At the DFT (r2SCAN) level, Hf₃BN₅ (space group P4/ncc) shows a formation energy from the elements of -1.52 eV atom⁻¹.

At the DFT (r2SCAN) level, La₂Mg₃N₄ (space group I4/mmm) shows a formation energy from the elements of -0.96 eV atom⁻¹.

According to DFT (PBEsol), MgV₂B₆ (space group P6₃/mmc) has a formation energy from the elements of -0.59 eV atom⁻¹.

At the r2SCANh level, GeWO₄ (space group Pnna) shows a formation energy from the elements of -1.90 eV atom⁻¹.

At the DFT (r2SCAN) level, MnHfF₆ (space group Fm3̄m) shows a formation energy from the elements of -3.63 eV atom⁻¹.

At the r2SCAN+rVV10 level, MnZn₂Ga₂P₄ (space group Cm) shows a formation energy from the elements of -0.39 eV atom⁻¹.

According to r2SCAN+rVV10, ZnRh₂SiS₆ (space group Imm2) has a formation energy from the elements of -0.75 eV atom⁻¹.

At the r2SCAN+rVV10 level, CuCoAuSe₃ (space group P2/m) shows a formation energy from the elements of -0.08 eV atom⁻¹.